Calculated properties

## O dangling bond (backed by one Si) with added H near the interface of SiO2 on Si(001), z = 4.0 Å into amorphous SiO2, with z = 0 at interface 1
r2SCAN meta-GGA results
remark: one site in one model; shallow levels aren't counted; a lower structure may be missing
stable defect charge state q from VBM to CBM of Si: 0.00 e